Calculated properties

Compound	Space group	System	Theory	Calculated smallest direct gap [eV]
GeSi2C2Sn	#8	(010) surface, d_slab = 3.4 Å	GGA-PBEsol	1.484